Calculated properties

Q: What does MACE-MPA-0+D3(BJ) (machine-learned potential) give for monoclinic SbSI (C2/m, no. 12)?
A: The lowest Γ-point phonon frequency excluding acoustic modes (imaginary reported as negative) is 51.47 cm^-1.

Q: What does WC give for tetragonal Na2MgH4 (I4/mmm, no. 139)?
A: The lowest Γ-point phonon frequency excluding acoustic modes (imaginary reported as negative) is 103.1 cm^-1.

Task: estimate the HSE result for double perovskite MgLa2GeO6 (at 20 GPa).
Answer: lowest Γ-point phonon frequency excluding acoustic modes (imaginary reported as negative) 45.39 cm^-1

Q: What does GGA-PBEsol give for orthorhombic Ga2Al2N3P (Cmm2, no. 35) (+0.5% biaxial strain in the (001) plane)?
A: The lowest Γ-point phonon frequency excluding acoustic modes (imaginary reported as negative) is 147.7 cm^-1.

Task: estimate the HSE result for ilmenite NiTiO3 (-1.5% uniaxial strain along [0001], other dimensions held) (remark: not the ground state).
Answer: lowest Γ-point phonon frequency excluding acoustic modes (imaginary reported as negative) 197.3 cm^-1

Task: estimate the rVV10 result for trigonal WMo3S6Te2 (P3m1, no. 156) (+2.4% biaxial strain in the (0001) plane).
Answer: lowest Γ-point phonon frequency excluding acoustic modes (imaginary reported as negative) 15.92 cm^-1

Q: What does r²SCAN give for orthorhombic CsPSSe2 (Immm, no. 71) (-1.6% uniaxial strain along [100])?
A: The lowest Γ-point phonon frequency excluding acoustic modes (imaginary reported as negative) is 28.09 cm^-1.

Task: estimate the PET-OMAD-S (machine-learned potential) result for tetragonal Be2ZnHgS4 (P-42m, no. 111) (+0.5% biaxial strain in the (001) plane).
Answer: lowest Γ-point phonon frequency excluding acoustic modes (imaginary reported as negative) 68.52 cm^-1

Task: estimate the GGA-PBEsol result for monoclinic Zn5S3Te2 (C2, no. 5) (+1.5% uniaxial strain along [010]).
Answer: lowest Γ-point phonon frequency excluding acoustic modes (imaginary reported as negative) 72.63 cm^-1

Task: estimate the PET-OMat-S (machine-learned potential) result for rhombohedral Pb2CdSnSe4 (R-3m, no. 166).
Answer: lowest Γ-point phonon frequency excluding acoustic modes (imaginary reported as negative) 31.93 cm^-1

Task: estimate the GGA-PBEsol result for Mg2PN3 (Cmc21) (+2% biaxial strain in the (100) plane).
Answer: lowest Γ-point phonon frequency excluding acoustic modes (imaginary reported as negative) 218.5 cm^-1, ⟨ε∞⟩ 4.339 and directionally averaged long-wavelength refractive index 2.083

Q: What does GGA-PBEsol give for cubic Cd3HgSe4 (P-43m, no. 215)?
A: The lowest Γ-point phonon frequency excluding acoustic modes (imaginary reported as negative) is 27.74 cm^-1, the lattice thermal conductivity at 300 K, averaged over x, y and z is 2.599 W/mK and the mean κ_lat of the monoisotopic crystal at T = 300 K is 2.624 W/mK.

Q: What does SevenNet-0 (machine-learned potential) give for trigonal ZrMn2O6 (P-31m, no. 162) (on the lattice of TiMn2O6)?
A: The lowest Γ-point phonon frequency excluding acoustic modes (imaginary reported as negative) is 80.76 cm^-1.

Task: estimate the HSE result for orthorhombic Ga4NP2Bi (Pmm2, no. 25).
Answer: lowest Γ-point phonon frequency excluding acoustic modes (imaginary reported as negative) 45.12 cm^-1

Task: estimate the MACE-MPA-0 (machine-learned potential) result for cubic TiTaMnNi (F-43m, no. 216) (on the lattice of TiTaMnIr).
Answer: lowest Γ-point phonon frequency excluding acoustic modes (imaginary reported as negative) 118.2 cm^-1

Q: What does GGA-PBEsol give for HgZn3SeTe3 (R3m)?
A: The lowest Γ-point phonon frequency excluding acoustic modes (imaginary reported as negative) is 21.58 cm^-1.